First-principles data

optB88-vdW//r²SCAN+rVV10 gives the reaction Cu(dmap)2 → C10H23CuN2O2* + H* (by C-H scission, with the H going to the surface's N; Cu(dmap)2 = bis(1-dimethylamino-2-propoxo)copper) on bare TiN(100) (1.78 nm² cell) (remark: r2SCAN+rVV10 missed its lab check on barriers) a transition-state energy (relative to the separated reactants) of -2.89 eV.
r²SCAN+rVV10 predicts that the reaction HfCl4 → HfCl3* + Cl* at a full inhibitor layer of (dimethylamino)dimethyl(3,3,3-trifluoropropyl)silane (bound by SiMe2(C2H4CF3)(NMe2) → SiC6H13NF3* + CH3*; 1.3 per nm²) on clean W(110) surface (1.48 nm² cell) (remark: not checked against measurements; the inhibitors move aside, over an unknown barrier) has a transition-state energy (relative to the separated reactants) of -1.84 eV, an activation barrier (from the adsorbed state) of 0.07 eV, a shift of the transition-state energy by the inhibitor (inhibited less uninhibited surface, each at its best site) of 1.18 eV and a reaction energy (from the separated reactants to the adsorbed products) of -1.95 eV.
rev-vdW-DF2//r²SCAN+rVV10 gives the reaction MoCl5 → MoCl4* + Cl* at a full inhibitor layer of (dimethylamino)trimethylsilane (bound by SiMe3(NMe2) + F* → C2H6N* + SiC3H9F; 2.5 per nm²) on HfO₂ (amorphous, 6.7 surface F per nm²) (1.19 nm² cell) (remark: not checked against measurements; one patch of a glass that a learned potential made; the slab has a lower form) a transition-state energy (relative to the separated reactants) of 0.11 eV, an activation barrier (from the adsorbed state) of 0.90 eV and a shift of the transition-state energy by the inhibitor (inhibited less uninhibited surface, each at its best site) of 1.33 eV.
rev-vdW-DF2//r²SCAN+rVV10 predicts that the reaction [C2H3O2]* + Ru(PhEt)(Et-chd) → [C2H3O2]Ru(PhEt)* + Et-chd (Ru(PhEt)(Et-chd) = (1-ethyl-1,4-cyclohexadiene)(ethylbenzene)ruthenium) at a full inhibitor layer of acetic acid (bound by AcOH → C2H3O2* + ½ H2; 6.7 per nm²) on clean Cu(111) surface (1.48 nm² cell) (remark: not checked against measurements; from a constrained structure, not a true saddle; the true top may be higher) has a transition-state energy (relative to the separated reactants) of 1.65 eV and an activation barrier (from the adsorbed state) of 2.15 eV.
rev-vdW-DF2//r²SCAN+rVV10 gives the reaction Cu(hfac)2 → Cu(hfac)* + hfac* (Cu(hfac)2 = bis(hexafluoroacetylacetonato)copper) on clean Ru(0001) surface (1.57 nm² cell) (remark: r2SCAN+rVV10 missed its lab check on barriers; a higher saddle may lie on the way; an unconfirmed saddle) a transition-state energy (relative to the separated reactants) of -3.77 eV.